When migration of the hydrogen interstitial in copper dialuminide (CuAl2) (No. 140) is calculated with PBEsol on rescaled r²SCAN geometries (remark: not checked against measurements; in at least one functional the barrier is too small to resolve), the [001] migration barrier ΔE_mig without zero-point vibrational energy (ZPVE) is 0.01 eV and the diffusion barrier along [001] with r2SCAN zero-point correction is -0.02 eV.